Crystal & Case & Theory & Remark & Energy of mixing from Ti2SSe3 and Ti2STe3 as such sheets [meV/atom] \\
\hline
ordered TiS$_{0.5}$Te$_{1.25}$Se$_{0.25}$ & free-standing 2D crystal & GGA-PBE & doubtful: the cell and its end members may not have kept one structure & -4.629 \\